First-principles data

r2SCAN+rVV10 run on low-cristobalite SiO2(101) (single-silanol coverage: 4.9 nm⁻²), band of the O-H stretch of weakly hydrogen-bonded OH bonded to Si (the higher in wavenumber of 2 such; 3 modes per cell) at the reacting site before the step O-H* + HfBr4 → O-HfBr3* + HBr, 1.6 nm² cell (remark: such values missed their lab check in r2SCAN+rVV10; rough for a hydrogen-bonded group) finished: Morse estimate of the anharmonic vibrational wave number = 3582 1/cm
ωB97X-D3(BJ) run on the gas-phase abstraction Ga(C2H5)3 + CF3 → Ga(CH3CH)(C2H5)2 + CHF3 finished: activation entropy ΔS‡ at 298 K and 1 bar for the doublet pathway from isolated reactants = -149.2 J/(mol K), zero-point vibrational energy contribution to the enthalpy of activation from separated reactants along the doublet path = -11.3 kJ mol⁻¹
PBEsol on r2SCAN geometries run on Nb4N3 (I4/mmm), Mg migration by the vacancy mechanism, on Nb's site, paired with a vacancy of Nb, rich limits set by the pure elements or spontaneous vacancies, ignoring other compounds (remark: the same calculation in r2SCAN missed its lab check; diffusion in real samples may be far faster) finished: activation energy of diffusion with equilibrium vacancies, Nb-rich = 5.63 eV, activation energy of diffusion with equilibrium vacancies, N-rich = 3.59 eV
r2SCAN+rVV10 run on single zinc adatom on a bare TiC(100) surface, unreacted with the surface (remark: this method missed its lab check) finished: energy gain on adsorption of an isolated atom, E(slab) + E(free atom) − E(adatom/slab) = 0.42 eV
PBEsol ΔSCF on HSE06 geometries run on Al2O3 on the Ga-terminated (001) face of GaAs, O atom (bonded to 2 Al at 1.82 to 1.91 Å and 1 Ga at 1.95 Å; 3.6 Å from the defect's centre; 1.2 Å into the amorphous Al2O3 from the interface) at a Ga dangling bond (backed by two As and one O) with added Cl (charge 0; 0.2 Å into the GaAs from the interface) in a stack (remark: atoms' shifts narrowly missed their lab check; one small model of the interface) finished: O 1s core-level shift relative to the same atom in the defect-free structure = -0.25 eV, initial-state contribution to the O 1s core-level shift relative to the same atom without the defect = -0.27 eV, final-state (screening) contribution to the O 1s binding energy shift relative to the same atom in the defect-free structure = 0.02 eV
TASK on r2SCAN+rVV10 geometries run on short-circuited Pt(111)/wurtzite Al0.67Sc0.33N(0001)/Pt(111) capacitor, 8 cation planes thick, ordered alloy with zigzag chains of the rarer cation, fcc Pt strained to fit the film, abrupt single-domain model, with Nb in place of the metal of the electrode's first plane at its top interface, polarized away from the top interface (remark: not checked against measurements; an electrode reconstructed) finished: normal component of the electric field within the film (negative if directed against the polarisation) = 9.3 MV/cm
PBEsol on HSE06 geometries run on 3C-SiC (F-43m, No. 216), nearest-neighbor V_C–B_C pair, 3C polytype, charge 0, spin 1/2, about Cs symmetry, nucleus: Si with 3 C at 1.86 to 1.91 Å, 3.19 Å from the atom with the most spin, mean of 2 alike (remark: not a gapped ground state in this method; the isotropic part lacks core polarization) finished: Si-29 contact hyperfine constant = -54.6 MHz, b(²⁹Si) (A∥ = a + 2b) = -7.39 MHz
HSE06 on r2SCAN geometries run on a-GaZnO (Ga:Zn = 1:1), Ga atom (bonded to 4 O; 3.54 Å from the defect) at an O vacancy holding one H (charge +1; as H on metal; the missing O was bonded to 1 Ga and 2 Zn; nearest metals Zn at 1.6 Å, Zn at 1.9 Å, Ga at 2.8 Å, Ga at 3.2 Å and Ga at 3.4 Å) (remark: such values missed their lab check; a learned potential made the glass; includes a lasting rearrangement of the glass) finished: C_Q(⁷¹Ga) = -14.7 MHz
rev-vdW-DF2//r2SCAN+rVV10 run on otherwise H-covered diamond(111) surface, reaction Br* + H* → HBr(g) (recombinative desorption) at two neighbouring top atoms (C-Br and C-H), 0.88 nm² cell (remark: not checked against measurements; a structure isn't fully relaxed) finished: E(separated products) − E(initial state) = 3.80 eV
rev-vdW-DF2 run on clean (101) facet of anatase-phase TiO2, ordered monolayer of the carboxylic acid C8H8O2 (R-COOH → RCOO* + H*, R = benzyl, H* on a surface anion), 5.17 molecules per nm², 2 per cell (remark: not checked against measurements) finished: per-molecule reaction energy ΔEr (from the uncoated surface and gaseous reactant, ΔEr < 0 favorable) = -1.39 eV, area-normalised energy of reaction between the uncoated substrate and the vapour (negative when exothermic) = -7.2 eV/nm²
optB88-vdW on rev-vdW-DF2 geometries run on bare Ir(111), ordered monolayer of the carboxylic acid C13H26O2 (R-COOH → RCOO* + ½ H2, R = dodecyl) (remark: this kind of calculation missed its lab check) finished: SAM packing density with the lowest energy per adsorbate (3.93 vs 4.49 vs 5.24) = 4.49 molecules/nm²
DFT (r2SCAN) run on hexagonal GeO2, nearest-neighbor V_O–P_Ge pair, charge -1 (remark: the vacancy's electrons may be shared out unevenly) finished: net Bader charge of one oxygen atom located 0.1 Å from the centre of the defect = -1.51 e, average partial charge from Bader analysis of 2 oxygen atoms 2.5 Å away from the defect center = -1.44 e, net Bader charge of one oxygen atom located 2.8 Å from the centre of the defect = -1.42 e, Bader charge of one Ge atom 2.8 Å from the defect center (lower value of the 2 types at that distance) = 1.93 e, partial charge q from Bader analysis of one Ge atom 2.8 Å away from the defect center, the higher in signed value of 2 types there = 2.53 e, net Bader charge of one germanium atom located 2.9 Å from the centre of the defect = 1.41 e
r2SCAN with HSE06 band edges run on orthorhombic perovskite PbZrO3 (Pbam, No. 55), Ge_Pb center, on the 4g site with 4 O neighbours at a mean 2.50 Å (remark: a charge may not be stable; the host's gap is unsure) finished: ε(0/-2) − Ev = 3.73 eV, Ec − ε(0/-2) = 0.13 eV
DFT (r2SCAN) run on Ni2Al3 (P-3m1, No. 164), interstitial fluorine (F_i) diffusion, at the highest saddle for diffusion in three dimensions, F next to 2 Al, host Ni/Al displaced off the lattice sites (remark: rough, from a coarse k-mesh) finished: relaxation volume = 15.0 Å3
rev-vdW-DF2 run on reaction Co(CH3CH(CH2)NC(CH3)NCH(CH3)CH3)(iPr-amd)* → Co(iPr-amd)* + CH3CH(CH2)NC(CH3)NCH(CH3)CH3* on Co(0001), iPr-amd: N,N'-diisopropylacetamidinate (remark: this method missed its lab check; the barrier may be far too high, as the path may not begin at the reactant's lowest pose) finished: barrier height from the adsorbed reactant to the transition state = 0.60 eV
DFT (PBEsol) run on diffusion of the pair of substitutional F and a vacancy on N sites along the Σ5 (310)[001] symmetric tilt grain boundary in rock-salt TiN (remark: not checked against measurements) finished: ΔE_seg (reference: same defect in bulk TiN, negative = segregation favored) = -1.91 eV
ωB97M-V//ωB97X-D3(BJ) run on gaseous V(SMe)3, name: tris(methanethiolato)vanadium (remark: not checked against measurements) finished: AEA (anion rearranges) = 2.01 eV
r2SCAN+rVV10 run on hydrogenated amorphous silicon carbide (SiC:H) with 42% H (modelled as Si40C44H60), reaction Si-Si + HBr → Si-Br + H-Si of one molecule with one Si-Si bond, at one 2.39 Å bond picked as typical, with the attacked Si bonded to 1 H, 2 C and 1 Si, and the leaving Si to 2 C and 2 Si at angles of 95°, 115° and 130° to the bond (remark: this method missed its lab check on reaction energies; the glass is a bond-switching model) finished: reaction energy relative to the gas-phase molecule and the pristine glass (negative = exothermic) = 1.17 eV
PBEsol ΔSCF on r2SCAN+rVV10 geometries run on O-covered Mo(110) (0.50 ML, threefold sites, 2×1), N atom (in C8H21N2Si; bonded to H, C and Si; donating an H bond to O) of reacted SiH2(NHtBu)2 (split into C8H21N2Si (on O) and H (on Mo)), coverage 0.55 per nm² (remark: not checked against measurements; other products may be lower) finished: core-level N 1s binding-energy shift (relative to N bonded to H, C and Si in gaseous SiH2(NHtBu)2, after adding the adsorbate-free surface's work function) = 0.13 eV
DD-r2SCAN run on GaN, nearest-neighbor V_Ga–Cd_Ga pair, net spin 2 μB at charge -2 and 1 μB at charge -3 (remark: the pair isn't bound at some charges) finished: ε(-2/-3) − Ev = 2.41 eV, Ec − ε(-2/-3) = 1.28 eV
r2SCAN ΔSCF on r2SCAN+rVV10 geometries run on clean Rh(111), Cl atom (bonded to Mo) of intact adsorbed MoCl5, coverage 1.01 per nm² (remark: its lab check passed, but had no case like this; includes a rearrangement of the slab; a charge-transfer final state, so the main line may lie higher) finished: binding energy of the Cl 2p3/2 photoemission line (zero at the Fermi level, calibrated using one measured line) = 197.25 eV
r2SCAN+rVV10 run on the (11-20) surface of wurtzite (P63mc) ZnO, with water at a chemical potential of -1.0 eV from a free molecule's energy at 0 K, lowest termination found (remark: not checked against measurements) finished: surface concentration of water = 6.9 H2O per nm²
DFT (r2SCAN) run on amorphous In-Ga-Zn oxide (In:Ga:Zn = 1:3:6), O vacancy holding two H (charge +2) (remark: not checked against measurements; a learned potential made the glass; with the core hole its sign may differ; some sites aren't minima in HSE06; some sites include a lasting rearrangement of the glass) finished: 1σ of the initial-state O 1s ΔBE across 8 sites (mean over non-OH O within 4 Å of the defect, vs. the same atoms without the defect) = 0.03 eV
rev-vdW-DF2 run on CH3CH(CH3)NC(CH2)NCH(CH3)CH3 adsorbed on Al/Cu-terminated η2-CuAl (001) (b < c < a axis convention) (remark: this method missed its lab check) finished: E_f [CH4(g)/NH3(g)/H2(g) reference] = 5.08 eV